Computed values

DFT (r2SCAN) predicts that YCo4B4 (#137) has a calculated bandgap of 0.00 eV. DFT (r2SCAN) gives LaCoGa5 (#123) (remark: metallic, and in good metals electrons carry most of the heat) a Pugh's ratio B/G of 1.52, a P-wave velocity VP of 4.77 km s⁻¹, a transverse sound velocity of 2.83 km s⁻¹, a Debye sound velocity vD of 3.13 km s⁻¹, a θD of 352 K and an amorphous limit of the lattice thermal conductivity of 0.83 W m-1 K-1. r2SCAN+rVV10 gives Li2BeI4 (#121) a Pugh's ratio B/G of 2.35, a P-wave velocity VP of 2.38 km s⁻¹, a transverse sound velocity of 1.24 km s⁻¹, a Debye sound velocity vD of 1.39 km s⁻¹, a θD of 129 K and an amorphous limit of the lattice thermal conductivity of 0.26 W m-1 K-1. DFT (r2SCAN) gives SrCo4B4 (#86) a Drude plasma energy ħΩ_p of 2.27 eV, a Fermi velocity vF (rms) of 2.59 ×10⁵ m/s, an electrical resistivity times electron MFP of 27.7 ×10⁻¹⁶ Ω m², an ωp,min of 2.05 eV, a maximum plasma frequency of 2.65 eV and a resistivity × MFP along the best axis of 22.4 ×10⁻¹⁶ Ω m². DFT (r2SCAN) gives RbRhAs2O7 (#2) a ΔE_hull of 0.0 meV atom⁻¹, an energy of cohesion of 4.27 eV atom⁻¹ and a density of 4.68 g/cm3. r2SCAN+rVV10 gives C5H4BrClCuN (#14) a CBM effective mass of 10.00 m_0. DFT (r2SCAN) gives LiNpTiS4 (#74) a magnetic moment at the Np site of 3.34 μB and a magnetic moment at the Ti site of 0.36 μB. DFT (r2SCAN) predicts that YSc2Fe (#123) has an average volume of yttrium atoms by Bader partitioning of 31.4 Å³, an average volume of scandium atoms by Bader partitioning of 15.1 Å³ and an average volume of iron atoms by Bader partitioning of 27.7 Å³. DFT (r2SCAN) predicts that BaCa2(PO4)2 (#148) has an electric field gradient Vzz at Ba of -16.3 ×10²¹ V/m², an EFG asymmetry parameter η at the Ba site of 0.00, a size of the Ba NMR quadrupolar coupling CQ of 92.7 MHz, a highest Ba NQR frequency of 46.4 MHz, an electric field gradient Vzz at Ca of 1.01 ×10²¹ V/m² and an EFG asymmetry parameter η at the Ca site of 0.00. DFT (r2SCAN) gives LaNiZn (#62) an average volume of lanthanum atoms by Bader partitioning of 22.2 Å³, an average volume of nickel atoms by Bader partitioning of 18.6 Å³ and an average volume of zinc atoms by Bader partitioning of 17.6 Å³. hybrid DFT (HSE06) predicts that Ti3CTe3 (#11) has a calculated Eg (with SOC) of 0.00 eV. DFT (r2SCAN) gives La2Pd4InSn3 (#115) a n(In 5s) per atom summed over filled states of 1.1, a normalized first moment of the occupied In 5s projected density of states about EF of -5.77 eV, a n(In 5p) per atom summed over filled states of 2.1, a normalized first moment of the occupied In 5p projected density of states about EF of -2.78 eV, a n(Sn 5s) per atom summed over filled states of 1.3 and a normalized first moment of the occupied Sn 5s projected density of states about EF of -7.70 eV. DFT (r2SCAN) gives MgTaCoIr (#216) a Drude plasma energy ħΩ_p of 2.95 eV, a Fermi velocity vF (rms) of 3.86 ×10⁵ m/s and an electrical resistivity times electron MFP of 23.4 ×10⁻¹⁶ Ω m². DFT (r2SCAN) predicts that Li2PuO4 (Pnma) has a mh* (∥ b) of 2.5 m_0 and a c-axis hole effective mass of 2.7 m_0. r2SCAN with spin–orbit coupling gives C22H36N6NiO2S4 (#2) a r2SCAN band gap with spin-orbit coupling of 1.33 eV. DFT (r2SCAN) predicts that Mg8Pd2Sn3 (#65) has a mean Bader charge on magnesium atoms of 1.46 e, a mean Bader charge on palladium atoms of -3.21 e and a mean Bader charge on tin atoms of -1.76 e.